Computed values

[HSE06 hybrid DFT] monoclinic NaLiH4O2BrI in Pm, #6, at a pressure of 2 GPa: calculated band gap = 5.10 eV